First-principles data

crystal & case & theory & remark & result \\
\hline
wurtzite-structure GaN containing 12.5 at.% beryllium and 12.5 at.% tin relative to total cations & fully relaxed, single Ga36Be6Sn6N48 SQS, single domain & GGA-PBEsol & not checked against measurements & C11 324 GPa; C12 120 GPa; C13 92 GPa; C33 346 GPa; C44 86 GPa \\
wurtzite-structure AlN with 6.25% anion-site occupancy by oxygen and 2.08% charge-compensating metal-site vacancies & (0001) film at -2% biaxial strain, Al47N45O3 cell, single domain & LDA & not checked against measurements & C11 412 GPa; C12 166 GPa; C13 112 GPa; C33 409 GPa; C44 102 GPa \\
ZrO2, polar orthorhombic phase (Pca21) & single-domain (011) epitaxial film at +1% in-plane biaxial strain, 1 ∥ long axis, 3 ∥ polarization defined relative to the fluorite phase & r²SCAN & not checked against measurements & C11 306 GPa; C22 371 GPa; C33 370 GPa; C23 118 GPa; C13 83 GPa; C12 112 GPa \\
polar orthorhombic (Pca21) HfO2 with Lu on 6.25% of the cation sites and Ta on 6.25% of the cation sites & stress-free, one quasi-random Hf28Lu2Ta2O64 cell, single domain, axis 1 the long one and 3 along the polarization as counted from fluorite & r²SCAN & not checked against measurements & C11 376 GPa; C22 410 GPa; C33 402 GPa; C23 132 GPa; C13 109 GPa; C12 143 GPa \\
zinc-doped Hf0.5Zr0.5O2 in the polar Pca2_1 phase, Zn on 3.12% of cation sites with compensating V_O on 1.56% of O sites & ε_biax = -2%, (111) film, one Zr16Hf15ZnO63 SQS, monodomain, axes: 1 long, 3 along P (P = 0 in fluorite) & LDA & not checked against measurements & C11 428 GPa; C22 401 GPa; C33 379 GPa; C23 140 GPa; C13 147 GPa; C12 183 GPa \\
bismuth-doped ZrO2 in the polar Pca2_1 phase, Bi on 18.8% of cation sites with compensating V_O on 4.69% of O sites & fully relaxed (zero stress), one Zr26Bi6O61 SQS realization, single ferroelectric domain, Voigt axes 1 ∥ long lattice vector and 3 ∥ P counted from fluorite & r²SCAN & not checked against measurements; a more distorted form of the stress-free polar phase is lower & C11 254 GPa; C22 268 GPa; C33 302 GPa; C23 112 GPa; C13 81 GPa; C12 96 GPa \\
wurtzite-structure AlN containing 16.7 at.% gallium and 16.7 at.% gadolinium relative to total cations & fully relaxed, single Al32Ga8Gd8N48 SQS, single domain & GGA-PBEsol & not checked against measurements & C11 284 GPa; C12 131 GPa; C13 111 GPa; C33 279 GPa; C44 80 GPa \\
polar o-HfO2 with 6.25% of the cations replaced by Ti & ε_biax = -3%, (111) film, one Hf30Ti2O64 SQS, monodomain, axes: 1 long, 3 along P (P = 0 in fluorite) & r²SCAN & not checked against measurements & C11 458 GPa; C22 436 GPa; C33 413 GPa; C23 146 GPa; C13 142 GPa; C12 189 GPa \\
polar Pca2₁ phase of Hf0.5Zr0.5O2 with 12.5 cat.% Ga and 12.5 cat.% Ta & fully relaxed (zero stress), one Hf12Zr12Ga4Ta4O64 SQS realization, single ferroelectric domain, Voigt axes 1 ∥ long lattice vector and 3 ∥ P counted from fluorite & HSE & not checked against measurements; the polar phase is strongly distorted & C11 116 GPa; C22 342 GPa; C33 351 GPa; C23 118 GPa; C13 15 GPa; C12 67 GPa \\
wurtzite-structure AlN containing 16.7 at.% magnesium and 16.7 at.% zirconium relative to total cations & (0001)-oriented film at +3% biaxial strain, single Al32Mg8Zr8N48 special quasirandom structure, monodomain & r2SCAN+rVV10 & not checked against measurements & C11 277 GPa; C12 118 GPa; C13 120 GPa; C33 160 GPa; C44 116 GPa \\
wz-AlN with Ge and compensating vacancies on 6.25% and 2.08% of the cation lattice sites, respectively & fully relaxed, single Al44Ge3N48 SQS, single domain & LDA & not checked against measurements & C11 376 GPa; C12 136 GPa; C13 108 GPa; C33 352 GPa; C44 110 GPa \\
wz-GaN with Si and compensating vacancies on 6.25% and 2.08% of the cation lattice sites, respectively & fully relaxed, single Ga44Si3N48 SQS, single domain & r²SCAN & not checked against measurements & C11 354 GPa; C12 128 GPa; C13 92 GPa; C33 390 GPa; C44 96 GPa \\
wurtzite AlN with Sb on 33.3% of the cation sites & stress-free, one quasi-random Al32Sb16N48 cell, single domain & LDA & not checked against measurements; the gap is narrow, which makes responses unsure & C11 238 GPa; C12 100 GPa; C13 85 GPa; C33 261 GPa; C44 70 GPa \\
gadolinium-doped Hf0.5Zr0.5O2 in the polar Pca2_1 phase, Gd on 6.25% of cation sites with compensating V_O on 1.56% of O sites & ε_biax = -1%, (111) film, one Hf15Zr15Gd2O63 SQS, monodomain, axes: 1 long, 3 along P (P = 0 in fluorite) & r²SCAN & not checked against measurements & C11 376 GPa; C22 389 GPa; C33 385 GPa; C23 131 GPa; C13 121 GPa; C12 153 GPa \\
wurtzite AlN with Ca on 4.17% of the cation sites and V on 2.08% of the cation sites & stress-free, one quasi-random Al45Ca2VN48 cell, single domain & r2SCAN+rVV10 & not checked against measurements & C11 374 GPa; C12 138 GPa; C13 112 GPa; C33 344 GPa; C44 112 GPa \\
wurtzite-structure GaN containing 4.17 at.% lithium and 8.33 at.% zirconium relative to total cations & fully relaxed, single Ga42Zr4Li2N48 SQS, single domain & LDA & not checked against measurements & C11 317 GPa; C12 133 GPa; C13 109 GPa; C33 331 GPa; C44 83 GPa \\
wurtzite-structure GaN containing 12.5 at.% zinc and 12.5 at.% hafnium relative to total cations & fully relaxed, single Ga36Zn6Hf6N48 SQS, single domain & HSE & not checked against measurements & C11 315 GPa; C12 135 GPa; C13 111 GPa; C33 289 GPa; C44 85 GPa \\
wurtzite-structure GaN containing 4.17 at.% zinc and 4.17 at.% tin relative to total cations & fully relaxed, single Ga44Zn2Sn2N48 SQS, single domain & HSE & not checked against measurements & C11 355 GPa; C12 131 GPa; C13 97 GPa; C33 386 GPa; C44 96 GPa \\
strontium-doped Hf0.5Zr0.5O2 in the polar Pca2_1 phase, Sr on 6.25% of cation sites with compensating V_O on 3.12% of O sites & ε_biax = 0%, (001) film, one Hf15Zr15Sr2O62 SQS, monodomain, axes: 1 long, 3 along P (P = 0 in fluorite) & LDA & not checked against measurements & C11 372 GPa; C22 353 GPa; C33 354 GPa; C23 121 GPa; C13 128 GPa; C12 154 GPa \\
magnesium-doped ZrO2 in the polar Pca2_1 phase, Mg on 3.12% of cation sites with compensating V_O on 1.56% of O sites & ε_biax = +2%, (111) film, one Zr31MgO63 SQS, monodomain, axes: 1 long, 3 along P (P = 0 in fluorite) & GGA-PBEsol & not checked against measurements & C11 267 GPa; C22 348 GPa; C33 353 GPa; C23 111 GPa; C13 77 GPa; C12 98 GPa \\
wurtzite AlN alloyed with Dy at 33.3% of the cation sites & fully relaxed, single Al32Dy16N48 SQS, single domain & r²SCAN & not checked against measurements & C11 256 GPa; C12 128 GPa; C13 120 GPa; C33 235 GPa; C44 75 GPa \\
polar orthorhombic (Pca21) ZrO2 with Gd on 12.5% of the cation sites, Si on 6.25% of the cation sites and compensating vacancies on 3.12% of the O sites & stress-free, one quasi-random Zr26Gd4Si2O62 cell, single domain, axis 1 the long one and 3 along the polarization as counted from fluorite & HSE & not checked against measurements; the polar phase is strongly distorted & C11 277 GPa; C22 352 GPa; C33 337 GPa; C23 110 GPa; C13 85 GPa; C12 106 GPa \\
wurtzite AlN alloyed with La at 16.7% of the cation sites & (0001)-oriented film at -3% biaxial strain, single Al40La8N48 special quasirandom structure, monodomain & LDA & not checked against measurements & C11 301 GPa; C12 169 GPa; C13 118 GPa; C33 347 GPa; C44 64 GPa \\
wurtzite AlN alloyed with La at 33.3% of the cation sites & (0001)-oriented film at -3% biaxial strain, single Al32La16N48 special quasirandom structure, monodomain & GGA-PBEsol & not checked against measurements & C11 212 GPa; C12 129 GPa; C13 103 GPa; C33 239 GPa; C44 37 GPa \\
polar o-HfO2 with 37.5% of the cations replaced by Ce & fully relaxed (zero stress), one Hf20Ce12O64 SQS realization, single ferroelectric domain, Voigt axes 1 ∥ long lattice vector and 3 ∥ P counted from fluorite & r²SCAN & not checked against measurements; the polar phase is strongly distorted & C11 283 GPa; C22 374 GPa; C33 380 GPa; C23 141 GPa; C13 103 GPa; C12 118 GPa \\
wurtzite ZnO with Ca on 4.17% of the cation sites & stress-free, one quasi-random Zn46Ca2O48 cell, single domain & GGA-PBEsol & not checked against measurements & C11 197 GPa; C12 121 GPa; C13 109 GPa; C33 201 GPa; C44 35 GPa \\
wurtzite GaN with Dy on 25% of the cation sites & stress-free, one quasi-random Ga36Dy12N48 cell, single domain & HSE & not checked against measurements & C11 264 GPa; C12 126 GPa; C13 113 GPa; C33 253 GPa; C44 73 GPa \\
wurtzite ZnO alloyed with Be at 50% of the cation sites & fully relaxed, single Zn24Be24O48 SQS, single domain & HSE & not checked against measurements & C11 263 GPa; C12 119 GPa; C13 108 GPa; C33 182 GPa; C44 71 GPa \\
wz-ZnO with Sc and compensating vacancies on 4.17% and 2.08% of the cation lattice sites, respectively & fully relaxed, single Zn45Sc2O48 SQS, single domain & HSE & not checked against measurements & C11 199 GPa; C12 113 GPa; C13 95 GPa; C33 170 GPa; C44 42 GPa \\
wurtzite-structure AlN containing 25 at.% zinc and 12.5 at.% tantalum relative to total cations & fully relaxed, single Al30Zn12Ta6N48 SQS, single domain & HSE & not checked against measurements & C11 318 GPa; C12 132 GPa; C13 111 GPa; C33 275 GPa; C44 91 GPa \\
barium-doped Hf0.5Zr0.5O2 in the polar Pca2_1 phase, Ba on 6.25% of cation sites with compensating V_O on 3.12% of O sites & ε_biax = -2%, (111) film, one Hf15Zr15Ba2O62 SQS, monodomain, axes: 1 long, 3 along P (P = 0 in fluorite) & GGA-PBEsol & not checked against measurements & C11 366 GPa; C22 303 GPa; C33 304 GPa; C23 87 GPa; C13 112 GPa; C12 140 GPa \\
polar orthorhombic (Pca21) Hf0.5Zr0.5O2 with La on 3.12% of the cation sites, Sc on 3.12% of the cation sites and compensating vacancies on 1.56% of the O sites & stress-free, one quasi-random Hf15Zr15LaScO63 cell, single domain, axis 1 the long one and 3 along the polarization as counted from fluorite & r²SCAN & not checked against measurements & C11 355 GPa; C22 375 GPa; C33 377 GPa; C23 122 GPa; C13 106 GPa; C12 135 GPa \\